Calculated properties

Formula & System & Functional & Remark & Total spin moment in charge state +1 [μ_B] & Hirshfeld spin on the main spin-bearing atom, Hf, q = +1 [μ_B] \\
\hline
an O vacancy with added 2 H near the interface of amorphous HfO2 on amorphous SiO2 & 0.8 Å into the amorphous SiO2 from interface 1 & DFT-HSE06 & one site in one model & 1 & 0.35 \\